AgAuTiMg (space group #216), Cu-for-Ag substitution (Cu_Ag), site fraction 1/8
functional: PBEsol
density of electronic states g(E) within roughly 0.4 eV on either side of the Fermi level: 0.605 states/eV per atom

In5Ga3Te4Se4 (space group Cm), sheet, 1 layer
functional: r2SCAN+D3(BJ)-ATM
remark: doubtful
valence band maximum below the vacuum level: 5.40 eV

Cd₂CaCs₂O₄ (space group #12), As-for-O substitution (As_O) (6-fold site), site fraction 1/12
functional: r2SCAN+D3(BJ)
computed largest Eg near the Fermi energy: 0.591 eV
computed E_LUMO − E_HOMO: 0.591 eV

(010)-oriented BiCuO₂ surface (space group #12), 5.4 Å slab
functional: MACE-MPA-0 (machine-learned potential)
surface energy σ: 0.36 J/m^2

PtTe₂ (space group #186), ultrathin sheet, number of layers: 4
functional: r2SCAN+D3(BJ)
mean nearest-neighbour (NN) spacing: 2.688 Å
out-of-plane distance between the outermost atoms: 19.92 Å
avg. interlayer spacing: 5.710 Å

CuAgBa₂Te₂F₂ (space group #115)
functional: optB88-vdW
computed largest Eg near the Fermi energy: 1.353 eV
computed E_LUMO − E_HOMO: 1.353 eV

(001)-oriented Sn₃AsTe₂ surface (space group #12), 13.1 Å slab
functional: PBEsol
density of electronic states g(E) within roughly 0.2 eV on either side of the Fermi level: 0.450 states/eV per atom

Cd5HgS3Se3 (space group P3m1), neutral S vacancy (site 3 of 3), 36-atom cell, from the pure elements
functional: PBEsol
formation enthalpy: 2.69 eV